Crystal & Space group & Functional & K_0 [GPa] \\
\hline
ScCo2Ge & Fm-3m & r2SCAN & 146 \\
Ti2Nb2C3N & R-3m & r2SCAN & 293 \\
Ba3Si6O9N4 & P3 & r2SCAN & 93 \\
FeTa3S6 & P6_322 & r²SCAN+U & 86 \\
CaBi4O8 & P-1 & r2SCAN & 71 \\
V5Sb4 & I4/m & r2SCAN & 65 \\
Sr2PdSn6 & Cmce & PBEsol & 52 \\
Ca2Cu6P5 & I4/mmm & r²SCAN+rVV10 & 110 \\
La3GaSe2 & Immm & r²SCAN+rVV10 & 65 \\
Bi7Al8Mo(BO3)16 & C2 & r2SCAN & 31 \\
InI2Br & P1 & r²SCAN+rVV10 & 14 \\
RbSH & I4/m & r²SCAN+rVV10 & 20 \\
Cu2WO4 & P-1 & r2SCAN & 61 \\
Ca2Pt3O8 & R-3m & r²SCAN+rVV10 & 137 \\
NbSiO4 & I4_1/a & r2SCAN & 275 \\
Ca3Al2Ge2 & Immm & r2SCAN & 51 \\
NdRuGe & P4/nmm & r2SCAN & 87 \\
ordered GaSe0.5S2.5 & P1 & r²SCAN+rVV10 & 21 \\
GeAs4Te7 & P-3m1 & r²SCAN+rVV10 & 38 \\
Ag4Ge & I4/m & r2SCAN & 98 \\
EuBr3 & Cmcm & r²SCAN+rVV10 & 24 \\
MgBe2Te3 & Cmc2_1 & r²SCAN+rVV10 & 52 \\
CaSc2O4 & Cmcm & r2SCAN & 162 \\
BaCaV2O7 & P21/c & r²SCAN+U & 44 \\